{"formula": "YBiNi₂O₇", "sg": "Imma, orthorhombic", "xc": "r²SCAN+U", "net magnetic moment μ [μB per atom]": 0.17}
{"formula": "epsilon-Ti₂N", "case": "(211) face", "xc": "DFT (r2SCAN)", "vacuum work function [eV]": 3.36}